First-principles data

crystal, symmetry, functional, shear modulus of elasticity [GPa], modulus of elasticity [GPa]
rhombohedral Ca3Ni3Au2, R-3m, r2SCAN, 33, 86